We ran AM05 on cubic NaClO3 and found that its bulk elastic modulus is 21 GPa. Experiment gives it a bulk modulus of 25.58 GPa (cubic, 298 K, adiabatic, from single-crystal constants, ultrasonic pulse).
We ran BLYP on alpha-BeH2 and found that its bulk elastic modulus is 19 GPa.
We ran PET-MAD, Reuss's bound at 300 K, on a structure that the potential relaxed and DFT didn't on rutile SnO2 and found that its bulk elastic modulus is 190 GPa. In experiments on it, the bulk modulus is 218 GPa (cassiterite, isothermal).
When gamma-AlTi (on the r2SCAN structure) is calculated with RPA, the bulk elastic modulus is 111 GPa. As measured, AlTi (γ, P4/mmm) has a bulk modulus of 110 GPa (298 K).
When Ni (Fm-3m) is calculated with LDA, the bulk elastic modulus is 255 GPa. Measurements on Ni (Fm-3m) find a bulk modulus of 177.3 GPa (293 K, unmagnetised, soft).
We ran LDA on rock-salt LaS (Fm-3m, No. 225) and found that its bulk elastic modulus is 96 GPa. Experimentally, it has a bulk modulus of 89 GPa.
We ran r²SCAN+rVV10 on NaCl-type HfC and found that its bulk elastic modulus is 250 GPa. In the lab, it shows a bulk modulus of 241 GPa (298 K).
We ran vdW-DF-cx on Zr2SnC MAX phase (P63/mmc) and found that its bulk elastic modulus is 141 GPa.